Calculated properties

DFT (PBEsol) gives the (101) face of MoPt<sub>5</sub>Cu<sub>4</sub> (P4/mmm, #123) (8.2 Å film) a γ<sub>surf</sub> of 2.3 J/m².

DFT-LDA predicts that a neutral P vacancy (site 3 of 7) in In7AlP7As (Pm) (32-atom cell) (remark: doubtful) has a total spin moment m<sub>s</sub> of the cell of 0.001 Bohr magnetons and a maximum local spin moment of 0.000 Bohr magnetons.

r2SCAN meta-GGA predicts that FeCo3Rh4As8 (Cm) has a ρ of 8.936 g/cm3, an average nearest-neighbor distance of 2.374 Å, a cell parameter a of 10.90 Å, a lattice parameter b of 7.102 Å, a c of 8.081 Å and a β (conventional cell) of 132.4 deg.

HSE06 hybrid DFT predicts that a (10-10) film of MgY3N (about 8 Å thick ({211} on the underlying cubic axes), with La for the outermost Y) has a calculated VBM–CBM gap of 0.0 eV.

DFT-LDA predicts that the (0001) face of Au<sub>3</sub>Al<sub>2</sub> (R-3m, #166) (10.3 Å film) has a work function Φ of 4.2 eV.

HSE06 hybrid DFT gives the (100) face of CsCuS (Cmcm, #63) (5.3 Å film) an ionisation energy of 2.8 eV.

HSE06 hybrid DFT gives a Ni<sub>Al</sub> center in LaGa<sub>6</sub>Al (P4/mmm, #123) (1 in 4) (remark: doubtful: it includes the strain energy of another functional's geometry) an energy of substitution of -1.4 eV.

OFR2 predicts that Zr<sub>3</sub>Ti<sub>5</sub>PN<sub>7</sub> (C2, #5) (far pair) (remark: doubtful: it includes the strain energy of another functional's geometry) has a pair association energy (negative favors association) of -0.371 eV.

HISS predicts that the (001) face of Zr<sub>2</sub>CoGe (P2<sub>1</sub>/m, #11) (13.7 Å film) has a density of states within about 0.2 eV of the Fermi energy of 0.534 states/eV per atom.

r2SCAN meta-GGA gives a Mn<sub>Ag</sub> center (site 1 of 3) in Ag<sub>2</sub>SnSe<sub>3</sub> (Fdd2, #43) (1 in 8) (remark: doubtful: it includes the strain energy of another functional's geometry) an energy of substitution of -0.6 eV.

MACE-MPA-0 (machine-learned potential) predicts that Se substituting for Ge in thortveitite-type Sc2Ge2O7 (C2/m) (1 in 8) has an energy of substitution of 4.3 eV.

HSE06 hybrid DFT gives a neutral H<sub>i</sub> center in PdBiSe (P2<sub>1</sub>3, #198) (24-atom cell) a density of states within about 0.4 eV of the Fermi energy of 0.308 states/eV per atom.

r2SCAN meta-GGA gives a Pt<sub>Cu</sub> center (next to 7 Cu, 4 Ga and 1 Ge) in Cu<sub>4</sub>GaGe (Imma, #74) (3.12% Pt) (remark: doubtful: the cells may differ in a second way, such as a distortion that only some of them made, so their differences needn't come from the stated change) a cell parameter a of 4.214 Å, a lattice parameter b of 15.68 Å, a c of 4.725 Å, a doped-site bond distance d<sub>avg</sub>, averaged over the 12 nearest neighbours of 2.650 Å and a change in average atomic volume of 1.133 %.

WC gives a (110)-oriented film of TiRhAs (about 8 Å thick (on the ordered crystal's own axes), with P for the outermost As) an electron affinity of 3.6 eV.

HSE06 hybrid DFT predicts that a (100) film of YInGaN3 (about 11 Å thick (on the ordered crystal's own axes), with As for the outermost N) has a density of states within about 0.2 eV of the Fermi energy of 0.062 states/eV per atom.

r2SCAN meta-GGA gives the (001) face of ZrTa<sub>5</sub>Mo<sub>6</sub> (Immm, #71) (13.6 Å film) an average nearest-neighbor distance of 2.751 Å, a slab thickness d between the centres of the outermost atoms of 11.43 Å and a minimum nearest-neighbour distance of 2.701 Å.

DFT (PBEsol) gives an As<sub>In</sub> center in alpha′-Ag<sub>3</sub>In (1 in 8) a density of states within about 0.4 eV of the Fermi energy of 0.328 states/eV per atom.

HISS+SOC predicts that RbNaZnS2 (C2/c) has a calculated direct band gap of 3.866 eV and a direction-averaged hole mass m<sub>h</sub> (harmonic mean) of 1.008 m₀.

r2SCAN meta-GGA gives TiV<sub>3</sub>C<sub>2</sub>As<sub>2</sub> (Cm, #8) a V/N of 12 A^3/atom.

HSE06 hybrid DFT predicts that ordered In<sub>0.25</sub>Al<sub>0.5</sub>Ga<sub>0.25</sub>P<sub>0.75</sub>As<sub>0.25</sub> (Pm, #6) has a calculated VBM–CBM gap of 2.2 eV.

DFT (PBEsol) predicts that a Rh<sub>Cu</sub> center in stannite Cu<sub>2</sub>CdSiTe<sub>4</sub> (1 in 8) (remark: doubtful: the moment doesn't fit the electron count, so bands are partly filled on this k-mesh) has a total spin moment m<sub>s</sub> of the cell of 0.593 Bohr magnetons and a maximum local spin moment of 0.235 Bohr magnetons.

MS-B86bl predicts that Ir3Rh2 (I4/mmm) has a density of states within about 0.4 eV of the Fermi energy of 1.072 states/eV per atom.

HSE06 hybrid DFT gives SrNbIr (P4/nmm, #129) a calculated VBM–CBM gap of 0.0 eV.

DFT (PBEsol) gives the (001) face of LaPtAl (Pnma, #62) (3.9 Å film) a γ<sub>surf</sub> of 1.1 J/m².